DFT results

Calculations on Sb migration along the O-Si⁴⁺-O path in amorphous SiO2 (model C, around site 60, Si-O-Si angles 131° and 129°) with HSE06 (VASP, on relaxed structures, force limit: 0.02) yield a migration barrier of 1.87 eV.
Calculations on the Ru (11-24) GB + 2 C (interstitial, sites 1 and 3) with r²SCAN (CP2K, on a learned potential's structure, transmission mesh ang: 130) yield a RA of 0.722 fΩ m².
With kinetic Monte Carlo on the mean of r²SCAN and BEEF-vdW, we obtain for O/Ru(1 ML)/Re(0001) (3 L O2 dosed at 350 K) (remark: a saddle wasn't confirmed) an O* coverage of 0.30 ML.
With PET-MAD (a learned potential), we obtain for a Σ3 (112) twin boundary in molybdenum with sulfur replacing the host atom at the spacious site an average segregation energy per defect of -1.03 eV, a grain-boundary energy γGB of -0.77 J/m² and a grain boundary excess volume of 0.910 Å.
With r²SCAN (VASP, on a learned potential's structure, cutoff ev: 450, mesh ang: 45, semicore: True), we obtain for a GB in Ru with boundary plane (21-30) a grain-boundary energy γGB of 1.942 J/m².
Calculations on Si-site B at the junction of amorphous Ti0.50Si0.50 with Si (sample no. 10, layer 1, site no. 1, local environment: 1 Ti, 4 Si) with a tunnelling model on HSE06+SOC yield a log10 of the specific contact resistivity in Ω·cm² of -8.38.
Calculations on atomic oxygen on the Ni(111) surface with the mean of r²SCAN and BEEF-vdW yield an E_ads(O) at 1/4 ML of -2.38 eV, an adsorption energy E_ads of the O added between 1/4 and 1/2 ML of -1.38 eV, an oxygen adsorption energy for the coverage step from 1/2 to 1 ML of 0.18 eV, a Δφ(θ = 1/4 ML) of 0.91 eV, a perpendicular O vibrational frequency at 1/4 ML of 510 cm⁻¹ and a surface–subsurface layer swap energy with adsorbed O of 0.00 eV atom⁻¹.
Calculations on Se substituting for Si in plane 2 (site 1, 4 Si neighbors) at the a-Pt0.50Si0.50/Si interface, sample 1 with r2SCAN yield an extra volume due to the impurity atom of 3.86 Å³, a residual energy following removal of the dopant impurity of 0.0020 eV and a residual volume change after dopant removal (absolute value) of 0.10 Å³.
With r²SCAN (VASP, four layers), we obtain for O* on strained Cu(111) (ε = +0.5%) an E_ads(O) at 1/4 ML of -1.73 eV and an adsorption energy E_ads of the O added between 1/4 and 1/2 ML of -0.38 eV.
With r2SCAN, we obtain for Sn for Si in plane 2 (site 1, with 4 Si as neighbours) at a contact of amorphous Co0.50Si0.50 on Si, sample 4 an extra volume due to the impurity atom of 5.79 Å³, a residual energy following removal of the dopant impurity of -0.022 eV and a residual volume change after dopant removal (absolute value) of 0.65 Å³.
Calculations on a Σ13(134) GB in Mo with O_i (site 1) + O_i (site 3) with r²SCAN (CP2K, on a learned potential's structure, f shell: True) yield a RA of 1.181 fΩ m².
With r2SCAN, we obtain for a Σ5 (210) grain boundary in rhodium with fluorine replacing the host atom at the spacious site a grain boundary excess volume of 0.888 Å and a RA of 0.594 fΩ m².
Calculations on P for Si in plane 1 (site 3, with 2 Ti, 1 Ge and 2 Si as neighbours) at a contact of amorphous Ti0.62(Si,Ge)0.38 on Si0.5Ge0.5, sample 1 with a tunnelling model on HSE06+SOC yield a log10 of the specific contact resistivity in Ω·cm² of -8.97.
Calculations on substitutional S on Si site 1 (1 Ge and 3 Si neighbors) in layer 4 of the a-Ti0.33(Si,Ge)0.67/Si0.5Ge0.5 interface (sample 4) with r2SCAN yield an extra volume due to the impurity atom of 6.11 Å³, a residual energy following removal of the dopant impurity of 0.00064 eV and a residual volume change after dopant removal (absolute value) of 0.080 Å³.
With kinetic Monte Carlo on the mean of r²SCAN and BEEF-vdW, we obtain for O/Pd(1 ML)/Pt(111) (300 L O2 dosed at 600 K) (remark: a saddle wasn't confirmed) an O* coverage of 0.10 ML.
With r²SCAN (CP2K, on a learned potential's structure, mesh ang: 28, transmission mesh ang: 130), we obtain for a Σ3(112) boundary in iridium containing an interstitial fluorine impurity at site 1 a RA of 0.764 fΩ m².
Calculations on a Σ7(123) grain boundary in Ir with P at interstitial site 2 and C at interstitial site 3 with LDA (VASP, on a learned potential's structure, mesh ang: 32) yield an average segregation energy per defect of -1.03 eV.
With r²SCAN (VASP, unrelaxed), we obtain for wide model 7 of the a-Ti0.50Si0.50/Si interface with S_Si in plane 3 (site 1, 4 Si in the first shell) a bulk-to-site segregation energy of -1.14 eV and a change in electron Schottky barrier height of -0.432 eV.
With HSE06 (our DFT code, free layers: 2, k points: 12, layers: 4), we obtain for chemisorbed O on 1 ML Sc/Hf(0001) an E_ads(O) at 1/4 ML of -6.32 eV.
With r²SCAN (our DFT code, on a learned potential's structure, grain ang: 15, mesh ang: 48, relaxed ang: 10), we obtain for a Ru (10-15) grain boundary with interstitial C at sites 1 and 3 and substitutional O at the tight site an average segregation energy per defect of -1.40 eV.
With r2SCAN, we obtain for a Σ11(332) grain boundary in Mo a grain-boundary energy γGB of 1.94 J/m², a grain boundary excess volume of 0.236 Å and a RA of 0.856 fΩ m².
With HSE06+SOC, we obtain for As for Si in plane 2 (site 1, with 1 Ti and 4 Si as neighbours) at a contact of amorphous Ti0.50Si0.50 on Si, sample 7 a bulk-to-site segregation energy of -0.35 eV and a change in electron Schottky barrier height of -0.230 eV.
With kinetic Monte Carlo on BEEF-vdW (VASP), we obtain for oxygen on Zr(0001), after 100 L of O2 at 300 K an O* coverage of 1 ML.
With r²SCAN (our DFT code, on a learned potential's structure, coarse mesh), we obtain for Cu Σ5(210) GB + C_i (site 1, ×2 cell) an average segregation energy per defect of -0.91 eV and a grain-boundary energy γGB of 0.49 J/m².